First-principles data

Within HSE, TaNbP$_2$O$_{10}$ (space group No. 38) is found to have a calculated minimum direct energy gap of 4.568 eV, a directionally averaged hole effective mass (harmonic mean) of 1.998 m_e, a Voigt–Reuss–Hill shear modulus of 42.28 GPa, a Hill-averaged Young's modulus of 114.7 GPa, an isotropic Poisson ratio (VRH) of 0.357 and a longitudinal sound velocity v$_l$ (polycrystalline) of 6.576 km s⁻¹.